At the PET-OMat-S (machine-learned potential) level, In at the Zn position in Zn₂Al₃ (C2/m, monoclinic) (site fraction 1/14) shows a substitution energy E_sub of 0.58 eV.
According to MACE-MPA-0+D3(BJ) (machine-learned potential), Cl at the S position (site 1 of 3) in ZnS (R3m, rhombohedral) (site fraction 1/12) has a substitution energy E_sub of 0.22 eV.
At the MACE-MPA-0 (machine-learned potential) level, Ti at the Ca position in CaGe₂ (P-3m1, trigonal) (site fraction 1/9) shows a substitution energy E_sub of 1.83 eV.
At the DFT (PBEsol) level, Li at the Cu position in SrCu₂As₂ (I4/mmm, tetragonal) (site fraction 1/10) shows a substitution energy E_sub of -0.90 eV.
At the rSCAN level, Ge at the P position (site 3 of 3) in Ga₄Al₂P₃As₃ (P3m1, trigonal) (site fraction 1/9) (remark: doubtful: it includes the strain energy of another functional's geometry) shows a substitution energy E_sub of 1.90 eV.
According to SevenNet-0+D3(BJ) (machine-learned potential), Bi substituting for Mg (site 1 of 4) in Mg7ZnS8 (Cmmm) (1 in 21) has a substitution energy E_sub of 3.35 eV.
At the PBE+D3(BJ) level, Zn substituting for Ga (site 2 of 3) in InGa3Se4 (P3m1) (1 in 12) shows a substitution energy E_sub of 0.64 eV.
According to r2SCAN meta-GGA, Cl at the O position (next to 1 Ti and 2 Zr) in ordered Zr₀.₅Ti₀.₅O₂ (Pmc2₁, orthorhombic) (site fraction 1/16) has a substitution energy E_sub of 3.18 eV.
At the DFT-LDA level, As at the Sn position (site 2 of 2) in ordered Sn₀.₂Ge₀.₈ (Cm, monoclinic) (site fraction 1/6) shows a substitution energy E_sub of 0.33 eV.
According to r2SCAN meta-GGA, Cd at the Ga position (site 2 of 2) in ordered GaAl₀.₅In₀.₅O₃ (R3, rhombohedral) (site fraction 1/8) (remark: doubtful: it includes the strain energy of another functional's geometry) has a substitution energy E_sub of 4.08 eV.
According to AM05, Cu at the Ru position in ZrRuP (P31m, trigonal) (site fraction 1/9) (remark: doubtful: it includes the strain energy of another functional's geometry) has a substitution energy E_sub of 0.91 eV.
According to PET-OMAD-S (machine-learned potential), Zn at the B position (next to 4 As) in InB₂PAs₂ (P3m1, trigonal) (site fraction 1/8) has a substitution energy E_sub of -0.09 eV.
At the r²SCAN+D3(BJ) level, As substituting for S (site 1 of 3) in Hf2ZrS6 (P-3m1) (1 in 24) shows a substitution energy E_sub of 3.04 eV.
At the PET-MAD-S 1.6+D3(BJ) (machine-learned potential) level, Bi substituting for Te in TlGaSeTe (R3m) (1 in 7) shows a substitution energy E_sub of 0.95 eV.
According to DFT (PBE), P at the Ge position (site 2 of 2) in SnSi₄C₃Ge₂ (Cm, monoclinic) (site fraction 1/6) has a substitution energy E_sub of -0.78 eV.
According to DFT (PBEsol), Zn substituting for Al in Ag6AlBi (Pmm2) (1 in 4) (remark: doubtful: it includes the strain energy of another functional's geometry) has a substitution energy E_sub of 0.26 eV.
According to PET-OMAD-S+D3(BJ) (machine-learned potential), Br at the Se position in WSSe (P-3m1, trigonal) (site fraction 1/8) has a substitution energy E_sub of 0.78 eV.
At the PET-OMat-S+D3(BJ) (machine-learned potential) level, Cl substituting for S (site 5 of 5) in Sn3S5Se (P3m1) (1 in 20) shows a substitution energy E_sub of -0.53 eV.
According to RPBE, Co at the Ni position (14-fold site) in Mg₃Ni₂₀B₆ (Fm-3m, cubic) (site fraction 1/20) (remark: doubtful: it includes the strain energy of another functional's geometry) has a substitution energy E_sub of 0.39 eV.
At the PET-OMAD-S (machine-learned potential) level, S at the As position in ordered AlP₀.₈As₀.₂ (R3m, rhombohedral) (site fraction 1/4) shows a substitution energy E_sub of -1.06 eV.
At the MACE-MPA-0 (machine-learned potential) level, S at the N position (site 1 of 2) in β-Si₃N₄ (P6₃/m, hexagonal) (site fraction 1/16) shows a substitution energy E_sub of 3.17 eV.
According to DFT (PBEsol), Se at the P position (site 1 of 2) in ordered InAs₀.₅P₀.₅ (P-4m2, tetragonal) (site fraction 1/6) has a substitution energy E_sub of 0.10 eV.
According to DFT (PBE), S at the N position (next to 3 Mo and 3 Nb) in Nb₂MoN₃ (P-6m2, hexagonal) (site fraction 1/12) (remark: doubtful: it includes the strain energy of another functional's geometry) has a substitution energy E_sub of 2.12 eV.
According to r²SCAN+D3(BJ)-ATM, Bi at the Sn position in NbSnTe₄ (P2/m, monoclinic) (site fraction 1/4) (remark: doubtful: it includes the strain energy of another functional's geometry) has a substitution energy E_sub of 0.20 eV.